[SOGGA] rhombohedral Ti5C4O (No. 166): theoretical Eg = 0.00 eV
[hybrid DFT (HSE06)] orthorhombic ordered Cd0.25Hg0.75Te (No. 31), -2.25% equibiaxial strain in (001), other strain components zero: theoretical Eg = 0.41 eV